{"formula": "GdSb2O4Cl", "sg": "P4/mmm", "xc": "N12", "net magnetic moment [μB/atom]": 0.88}